Simulation summary

According to r²SCAN+rVV10, the (112) surface of CaBiS2F [P4/nmm] (ending in S (out of CaS) over Bi, half a plane of F, S, Ca (out of CaS) and CaS) has a shift of the outer S atoms toward the vacuum, relative to the slab midplane of -0.11 angstrom. According to DFT-r2SCAN, a (001)-oriented CsHSO4 surface [P2_1/c] (outermost layer H, subsurface O) has a surface energy γ of 0.1 J/m².